alpha-Al₂O₃, aluminum-site scandium, charge -1, spin 1/2, about C1 symmetry, nucleus: O with 3 Al at 1.81 to 1.95 Å and 1 Sc at 2.19 Å, 2.19 Å from the atom with the most spin, the highest in isotropic coupling's size of 3 such by r2SCAN on HSE06 geometries → eQV_zz/h at the ¹⁷O nucleus 2.77 MHz, local spin population from Voronoi analysis 0.017 electrons
ordered Hf₀.₅Zr₀.₅O₂ (space group Pc), complex of hafnium-site tungsten and hafnium-site strontium, polar orthorhombic phase, Hf and Zr in alternate (001) planes, charge -2, spin 1, about C1 symmetry, nucleus: O with 1 W at 2.07 Å, 1 Hf at 2.13 Å and 1 Zr at 2.15 Å, 2.07 Å from the atom with the most spin by HSE06 (remark: the sign means little, as η is near 1) → eQV_zz/h at the ¹⁷O nucleus 2.71 MHz, asymmetry of the EFG tensor 0.93
o-HfO₂ (space group Pca2₁), complex of hafnium-site yttrium and hafnium-site tantalum, charge +1, spin 1/2, about C1 symmetry, nucleus: O with 3 Hf at 2.05 to 2.28 Å, 2.38 Å from the atom with the most spin by r2SCAN on HSE06 geometries (remark: the electron may be partly the host's own) → eQV_zz/h at the ¹⁷O nucleus -4.22 MHz, local spin population from Voronoi analysis 0.273 electrons
α-quartz O₂Si (space group P3₂21), complex of copper at an interstitial site and oxygen-site sulfur, charge 0, spin 1/2, about C1 symmetry, nucleus: O with 2 Si at 1.62 to 1.63 Å, 4.48 Å from the atom with the most spin by r2SCAN on HSE06 geometries (remark: this charge is never the stable one) → eQV_zz/h at the ¹⁷O nucleus -4.75 MHz, local spin population from Voronoi analysis 0.016 electrons